Computed values

| Compound | Theory | Distance to the nearest Pt atom (at its lowest site) [Å] | Height above the clean surface's outermost atom (at its lowest site) [Å] | Bader charge (at its lowest site) [e] | Magnitude of its Hirshfeld spin moment (at its lowest site) [μB] | Energy in the hcp hollow less that in the fcc hollow [eV] |
|---|---|---|---|---|---|---|
| a single Ru adatom on Pt(111) under 3% of biaxial tension | DFT (PBEsol) | 2.38 | 1.44 | 0.40 | 1.58 | 0.191 |